{"compound": "tetragonal Nb3S2", "space_group": "I4/mmm", "method": "vdW-DF2", "volume per atom [A^3/atom]": 19.7}
{"compound": "ScLuO3", "space_group": "R-3c", "method": "GGA-PBEsol", "remark": "without LO-TO splitting", "top zone-centre optical mode [cm^-1]": 620}